Calculated properties

Within r²SCAN, Y2Co12Si7 (P-6) is found to have an average QTAIM charge of Y of 1.72 e, an average QTAIM charge of Co of -0.42 e and an average QTAIM charge of Si of 0.22 e. Cs2Zn3GeAs4 (C222) was studied in r2SCAN+rVV10, where its average QTAIM charge of Cs equals 0.75 e, its average QTAIM charge of Zn equals 0.55 e, its average QTAIM charge of Ge equals 0.46 e and its average QTAIM charge of As equals -0.90 e. LaAu5Ga3 (Cmcm) was studied in r²SCAN, where its average QTAIM charge of La equals 1.74 e, its average QTAIM charge of Au equals -0.72 e and its average QTAIM charge of Ga equals 0.62 e. Within r²SCAN, GePoO4 (I41/amd) is found to have an average QTAIM charge of Ge of 2.45 e, an average QTAIM charge of Po of 2.62 e and an average QTAIM charge of O of -1.27 e. Within r²SCAN, Y5Pd2Al4 (Pbam) is found to have an average QTAIM charge of Y of 1.50 e, an average QTAIM charge of Pd of -1.91 e and an average QTAIM charge of Al of -0.92 e. Within r²SCAN, HfNiIrIn (F-43m) is found to have an average QTAIM charge of Hf of 1.70 e, an average QTAIM charge of Ni of -0.40 e, an average QTAIM charge of Ir of -1.77 e and an average QTAIM charge of In of 0.46 e. Sr3CdRhO6 (R-3c) was studied in r²SCAN, where its average QTAIM charge of Sr equals 1.59 e, its average QTAIM charge of Cd equals 1.18 e, its average QTAIM charge of Rh equals 1.49 e and its average QTAIM charge of O equals -1.24 e. GdCrIrO6 (P-31c) was studied in r2SCAN+U, where its average QTAIM charge of Gd equals 2.28 e, its average QTAIM charge of Cr equals 1.95 e, its average QTAIM charge of Ir equals 2.21 e and its average QTAIM charge of O equals -1.07 e.